- Sn$_4$S$_7$Se in #160, biaxially strained by +2.4% in the (0001) plane: DFT (PBEsol) mean atomic volume 24.4 Å^3/atom
- Li$_3$Mn$_5$Ag$_4$O$_{12}$ in #12: r2SCAN meta-GGA net spin moment 0.17 Bohr magnetons per atom
- Si$_2$GeSn in #156, uniaxial [11-20] strain of +1.5%: DFT (PBE) lattice parameter a 4.120 angstrom, length of lattice vector c 6.788 angstrom, mass density 4.080 g cm⁻³, mean nearest-neighbour distance 2.489 angstrom, smallest first-neighbour distance of tin 2.567 angstrom, distance from tin to the furthest atom in its first coordination sphere 2.630 angstrom
- PtCo3SiS2 in R-3m: PET-OMat-S (machine-learned potential) mean atomic volume 13.4 Å^3/atom
- gamma-Ge3N4 in Fd-3m: PBE+D3(BJ) mean atomic volume 10.2 Å^3/atom
- Pt$_2$Si in #194, at a pressure of 12 GPa: DFT (PBEsol) (remark: doubtful) length of lattice vector c 5.709 angstrom, distance from platinum to the furthest atom in its first coordination sphere 2.855 angstrom
- TiSiO4 in P2: DFT (PBEsol) electron effective mass m* 1.72 m₀
- TaNbN$_2$ in #156: PET-MAD-S 1.6 (machine-learned potential) G$_{Hill}$ 61.81 GPa, Young's modulus (Voigt–Reuss–Hill average) 170.7 GPa, elastic stiffness constant C$_{11}$ 287.4 GPa, elastic stiffness constant C$_{12}$ 195.4 GPa, elastic stiffness constant C$_{13}$ 159.7 GPa, elastic stiffness constant C$_{33}$ 619.5 GPa
- orthorhombic NiMn₄Y in Cmcm, #63: DFT (PBE) net spin moment 1.09 Bohr magnetons per atom
- Ca$_2$Mg$_3$Si in #166: DFT (PBE) mean atomic volume 24.9 Å^3/atom
- Cd$_2$ZnS$_3$ in #44, at a pressure of 6 GPa: HSE06@PBE calculated min. direct gap 2.416 eV
- Bi$_4$S$_3$Te$_3$ in #160, biaxially strained by +0.5% in the (0001) plane: MACE-MPA-0+D3(BJ) (machine-learned potential) mean atomic volume 29.7 Å^3/atom